{"formula": "Ti₃MoRh₂", "sg": "P3̄m1", "case": "(101̄0) surface, 3.8 Å thick film", "xc": "HSE06", "remark": "doubtful: it includes the strain energy of another functional's geometry", "surface formation energy [J/m2]": 2.69}